Calculated properties

(0001) surface of 4H-SiC with every top-layer Si capped by a single H, recoil ejection of C from the surface, C atom 2.10 Å below the topmost atom, with 4 C-Si bonds to the surface, 19.71 eV recoil along the outward surface normal, 0.98 nm² cell, 0 K, single trajectory
functional: r2SCAN molecular dynamics
ΔE$_{pot}$(t = 3.08 fs): 2.03 eV
ΔE$_{pot}$(t = 6.42 fs): 4.78 eV
ΔE$_{pot}$(t = 9.5 fs): 7.03 eV
ΔE$_{pot}$(t = 13.89 fs): 9.49 eV
ΔE$_{pot}$(t = 18.87 fs): 12.12 eV
ΔE$_{pot}$(t = 25.56 fs): 14.71 eV

MgO(100) with each replaced O exchanged for 2 F, 5.7 per nm², starting from the bare surface, recoil ejection of Mg from the surface, outward kick perpendicular to the surface on the Mg atom (1 Mg-O plus 4 Mg-F surface bonds, 0.16 Å below the top atom), 1.41 nm² supercell at 0 K, one trajectory after 13.44 eV recoil
functional: r2SCAN molecular dynamics
ΔE$_{pot}$(t = 53.37 fs): 10.43 eV
ΔE$_{pot}$(t = 68.48 fs): 10.57 eV
ΔE$_{pot}$(t = 82.92 fs): 11.26 eV

bare monoclinic HfO2(-111), one impact of a neutral 25 eV O atom, incident along the normal, on a line that passes 0.80 Å from O 1.2 Å below the top and 1.59 Å from Hf 1.2 Å below the top, slab at 0 K, depths below the host's highest atom, negative above it
functional: r2SCAN molecular dynamics
remark: one trajectory, not a mean
ΔE$_{pot}$(t = 19.4 fs): 7.55 eV
ΔE$_{pot}$(t = 23.8 fs): 4.54 eV
ΔE$_{pot}$(t = 40.4 fs): 7.79 eV
ΔE$_{pot}$(t = 70.1 fs): 15.08 eV
ΔE$_{pot}$(t = 105.3 fs): 13.73 eV
ΔE$_{pot}$(t = 218.6 fs): 9.43 eV

reconstructed clean β-Si$_3$N$_4$(0001), one impact of a neutral 35 eV Ar atom, perpendicular incidence, impact site 0.1 Å from the centre of the largest hollow among the top atoms, path missing N (1.7 Å below the top) by 0.24 Å and Si (1.9 Å below the top) by 1.54 Å, slab temperature 0 K, depth origin at the host's highest atom, increasing downward
functional: r2SCAN molecular dynamics
remark: one trajectory, not a mean
ΔE$_{pot}$(t = 48.2 fs): 21.40 eV
ΔE$_{pot}$(t = 90 fs): 21.87 eV
ΔE$_{pot}$(t = 162.4 fs): 13.21 eV
ΔE$_{pot}$(t = 184.4 fs): 8.47 eV
ΔE$_{pot}$(t = 200.2 fs): 6.98 eV
ΔE$_{pot}$(t = 229.6 fs): 7.13 eV

free monolayer of h-BN, one impact of a neutral 50 eV Ar atom, incident at 75° from the normal, on a line that passes 1.94 Å from N at the top and 1.56 Å from B at the top, slab at 0 K, depths below the host's highest atom, negative above it
functional: r2SCAN molecular dynamics
remark: one trajectory, not a mean
ΔE$_{pot}$(t = 0.8 fs): -0.03 eV
ΔE$_{pot}$(t = 5 fs): -0.02 eV
ΔE$_{pot}$(t = 9.2 fs): 0.00 eV
ΔE$_{pot}$(t = 13.4 fs): 0.04 eV
ΔE$_{pot}$(t = 17.6 fs): 0.11 eV
ΔE$_{pot}$(t = 21.8 fs): 0.27 eV

F-terminated Si(100)-(2×1) (one F per dimer atom), one impact of a neutral 50 eV Ar atom, straight down the normal, aimed 1.28 Å off the F atom sitting 1.5 Å above the top and 1.26 Å off the Si atom at the top, slab at 0 K, depth measured downward from the host's highest atom, negative above
functional: r2SCAN molecular dynamics
remark: one trajectory, not a mean
ΔE$_{pot}$(t = 330 fs): 24.40 eV
ΔE$_{pot}$(t = 372 fs): 23.92 eV
ΔE$_{pot}$(t = 540 fs): 19.58 eV

amorphous SiO2 with 4.1 Si-CH3 per nm², one impact of a neutral 35 eV Ar atom, incident along the normal, on a line that passes 0.98 Å from H 1.2 Å above the top and 1.54 Å from H 1.4 Å above the top, slab at 0 K, depths below the host's highest atom, negative above it
functional: r2SCAN molecular dynamics
remark: the total energy wasn't well conserved; one trajectory, not a mean; a learned potential made the glass
ΔE$_{pot}$(t = 1 fs): 0.00 eV
ΔE$_{pot}$(t = 6 fs): 0.24 eV
ΔE$_{pot}$(t = 11 fs): 1.62 eV
ΔE$_{pot}$(t = 16.1 fs): 4.74 eV
ΔE$_{pot}$(t = 22.5 fs): 8.93 eV
ΔE$_{pot}$(t = 29 fs): 9.87 eV

HCl-modified Ge(100) (1.6 HCl nm⁻² added to the bare p(2×2) buckled-dimer surface), recoil ejection of H from the surface, outward normal impulse on the hydrogen atom, bound to 1 surface germanium atom and recessed 0.51 Å from the highest atom, recoil energy 3.286 eV, one trajectory in a 1.28 nm² cell at 0 K
functional: r2SCAN molecular dynamics
ΔE$_{pot}$(t = 2.28 fs): 1.04 eV
ΔE$_{pot}$(t = 5.34 fs): 2.32 eV
ΔE$_{pot}$(t = 10 fs): 2.82 eV
ΔE$_{pot}$(t = 16.69 fs): 3.02 eV